DFT results

| Formula | Symmetry | System | Method | Lattice constant a [Å] | Mean distance from the doped site to its 12 nearest neighbours [Å] | Change in volume per atom [%] |
|---|---|---|---|---|---|---|
| V7Ge | Pm-3, No. 200 | silicon replacing germanium, 1 out of 4 | r2SCAN meta-GGA | 4.733 | 2.634 | -0.443 |